ordered Mg₀.₂Cd₀.₂Zn₀.₆S (space group R3m), (112̄0) facet, 3.9-Å-thick slab by DFT-PBEsol → ionization potential 6.29 eV
AgHF2 (space group R-3m), (11-20) surface, 3.7 Å film by DFT (LDA) → calculated lowest direct bandgap 2.261 eV
Mg₂SnS₃ (space group Immm) by DFT-PBEsol → length of lattice vector a 3.776 Å, b lattice parameter 5.490 Å, c-axis lattice parameter 11.49 Å, density 3.675 g/cc, avg. NN distance rNN 2.614 Å, shortest interatomic distance d_min 2.564 Å
SnO₂ (stannic oxide) (space group P3₂21), (0001) facet, 6.3-Å-thick slab by DFT-PBEsol → avg. NN distance rNN 1.979 Å, height difference between the highest and lowest nuclei in the film 3.184 Å, shortest interatomic distance d_min 1.930 Å
ordered Hg₀.₅Zn₀.₅Se (space group P3m1), (112̄0) facet, 6.2-Å-thick slab by DFT (LDA) → CBM depth below vacuum 4.55 eV
LaFe₂Ir₂As₁₂ (space group C2/m) by DFT-PBEsol → density of states N(E) averaged over approximately EF ± 0.4 eV 0.292 states/eV per atom
tetragonal tin monophosphide, (1 1 0) facet, 13.5-Å-thick slab by WC (remark: doubtful: it includes the strain energy of another functional's geometry) → surface energy per unit area 0.58 J m⁻²
MnNiAl2 (space group P4/mmm), (110) surface, 5.9 Å film by DFT (LDA) → avg. NN distance rNN 2.422 Å, height difference between the highest and lowest nuclei in the film 4.125 Å, shortest interatomic distance d_min 2.362 Å